Simulation summary

r2SCAN+U run on Ba2GaMoO6 (I4/mmm) finished: one-dimensional r.m.s. amplitude of vibration of barium atoms at 0 K = 0.033 Å, one-dimensional r.m.s. amplitude of vibration of gallium atoms at 0 K = 0.037 Å, one-dimensional r.m.s. amplitude of vibration of molybdenum atoms at 0 K = 0.030 Å, one-dimensional r.m.s. amplitude of vibration of oxygen atoms at 0 K = 0.057 Å